GGA-PBEsol run on TiTaC2 [P4/mmm], neutral missing carbon atom (next to 2 Ta and 4 Ti), 32-site supercell (remark: doubtful) finished: density of states N(E) averaged over approximately EF ± 0.4 eV = 0.290 states/eV per atom
MS-PBEl run on SrPdIn [P31m], neutral missing indium atom, 27-site supercell finished: density of states N(E) averaged over approximately EF ± 0.4 eV = 0.514 states/eV per atom